DFT results

Within r2SCAN+rVV10, the indium(110) (I4/mmm)/nickel arsenide (101̄1) (P6₃/mmc) interface, fit 3 is found to have a shortest interatomic distance across the interface of 2.53 angstrom and a contact potential difference of -0.531 eV.